Calculated properties

We ran HSE06 on monoclinic CuAl in Pm and found that its DOS near E<sub>F</sub> (about ±0.2 eV) is 0.203 states/eV per atom.
When orthorhombic Ta<sub>6</sub>NiPt<sub>3</sub> in Amm2 is calculated with EAM (force field) (remark: without LO-TO splitting), the top zone-centre optical mode is 171 cm^-1.
When trigonal Ca<sub>2</sub>SF<sub>2</sub> in P-3m1 is calculated with PBEsol, the mean electronic dielectric constant ε<sub>∞</sub> is 3.450, the n<sub>∞</sub> (orientational average) is 1.857 and the Δn (n<sub>e</sub> − n<sub>o</sub>) is -0.100.
When rhombohedral SnGe<sub>4</sub>SSe<sub>4</sub> in R3m (-3% [0001] uniaxial strain, lateral dimensions fixed) is calculated with SG4 (remark: doubtful: it relaxed to a cell whose proportions differ from the given one's by over 8%), the energy relative to the unstrained structure is 4.585 meV per atom and the uniaxial stress (tension positive) is -2.289 GPa.
When trigonal InAl<sub>5</sub>P<sub>4</sub>Sb<sub>2</sub> in P3m1 is calculated with r2SCAN, the DOS near E<sub>F</sub> (about ±0.4 eV) is 0.077 states/eV per atom.
We ran optB88-vdW on LiYRhSb in F-43m (on the lattice of LiScRhSb) and found that its calculated VBM–CBM gap is 0.9 eV.
We ran r2SCAN+rVV10 on monoclinic CdSn<sub>2</sub>I<sub>6</sub> in C2/m ([100] axis strained uniaxially by -0.5%) (remark: without LO-TO splitting) and found that its top zone-centre optical mode is 140 cm^-1.
We ran PBEsol on orthorhombic Ge<sub>3</sub>Si<sub>7</sub> in Imm2 (at the lattice parameters of Sn<sub>3</sub>Si<sub>7</sub>) and found that its lowest optical-branch frequency at the BZ center (negative for an imaginary mode) is 77.84 cm^-1.
We ran PBEsol on tetragonal Pt<sub>4</sub>Zn<sub>3</sub>Al in I4/mmm and found that its bulk modulus is 204 GPa.
We ran PBEsol on tetragonal CsCaP in P4/nmm (under biaxial strain of -1% in the (001) plane) and found that its calculated minimum direct band gap is 1.730 eV.
We ran MACE-MPA-0 (machine-learned potential) on rhombohedral Ba<sub>2</sub>CaZn<sub>3</sub>O<sub>3</sub>S<sub>3</sub> in R3 and found that its ΔH<sub>f</sub> is -1.8 eV atom⁻¹.
We ran PBEsol on trigonal VW in P-3m1 (periodic 3/3 multilayer) and found that its DOS near E<sub>F</sub> (about ±0.4 eV) is 0.901 states/eV per atom, its unscreened plasma energy averaged over polarisation directions is 6.906 eV, its intraband plasma frequency ω<sub>p</sub> (E ∥ ab) is 7.193 eV, its c-axis unscreened plasma energy is 6.292 eV, its ρ × λ (directional average) is 6.391 10⁻¹⁶ Ω m² and its (ρλ)_ab is 5.819 10⁻¹⁶ Ω m².
We ran PBEsol on orthorhombic ZrTiSi<sub>2</sub> in Amm2 and found that its bulk resistivity at room temperature is 14 μΩ-cm.
We ran HISS on tetragonal ZnGa<sub>2</sub>SiAs<sub>4</sub> in I-42m (under biaxial strain of +2% in the (100) plane) and found that its calculated minimum direct band gap is 1.887 eV, its energy relative to the unstrained structure is 7.344 meV per atom and its mean in-plane stress (negative in compression) is 2.624 GPa.
We ran rVV10 on trigonal Pt<sub>5</sub>S<sub>3</sub>Se<sub>5</sub>Te<sub>2</sub> in P3m1 (under 8 GPa pressure) and found that its cell volume per atom is 20 Å3/atom.
We ran HSE06 on tetragonal BeZn<sub>2</sub>CdSe<sub>4</sub> in P-42m and found that its calculated VBM–CBM gap is 2.5 eV.